| Formula | Functional | Result |
|---|---|---|
| In for Si in the film (site 10, with 4 Ti and 3 Si as neighbours) at a contact of amorphous Ti0.50Si0.50 on Si, wide sample 10 | DFT-r2SCAN | ΔV on dopant incorporation 10.4 Å³; energy remaining after the dopant is removed 0.00018 eV; magnitude of the residual volume change after removing the dopant 0.36 Å³ |
| In for Si in plane 2 (site 4, with 1 Ni, 2 Ge and 2 Si as neighbours) at a contact of amorphous Ni0.50(Si,Ge)0.50 on Si0.5Ge0.5, sample 4 | a tunnelling model on HSE06 + SOC | log10 of the specific contact resistance in Ω cm² -9.05 |
| Se substituting for Ge in the amorphous Ti0.50(Si,Ge)0.50 contact film on Si0.5Ge0.5 (site 4 with 3 Ti, 1 Ge and 2 Si neighbors, wide sample 10) | PET-MAD (a learned potential, unrelaxed) | segregation energy relative to the bulk -2.19 eV |
| O2 on a clean Pd monolayer on Ru(0001) | the mean of r2SCAN and BEEF-vdW | ΔE‡(O2 dissociation) 0.62 eV; O2 dissociative adsorption energy E_ads -1.09 eV; Φ before O2 adsorption 5.12 eV |
| a (11-21) grain boundary in Ru with S for its roomy atom | r2SCAN (on a learned potential's structure) | area-specific resistance 0.8244 fΩ m² |
| Se for Si in plane 2 (site 1, with 4 Si as neighbours) at a contact of amorphous Ti0.33Si0.67 on Si, sample 3 | a tunnelling model on r2SCAN (unrelaxed) | log10 of the specific contact resistance in Ω cm² -9.47 |
| a-SiO2 model C with B migrating around site 60 along O-Si(IV)-O (Si-O-Si = 131° and 129°) | PET-MAD (a learned potential) | E_f (relative to the atom in c-Si) 2.66 eV; final-state energy relative to the initial state of the hop -0.505 eV |
| Σ3(111) grain boundary in Cu, second form, with its roomy atom taken out and O for its tight atom, in a 3-fold cell | PET-MAD (a learned potential) | segregation energy per defect -0.158 eV; grain boundary energy per unit area 0.933 J/m2; excess volume Vex 1.46 Å |